Calculated properties

Calculations on Mg<sub>2</sub>HfIn (space group P4/mmm, #123) with r²SCAN+SOC yield a near-Fermi-level density of states (DOS, window half-width ≈ 0.4 eV) of 0.415 states/eV per atom.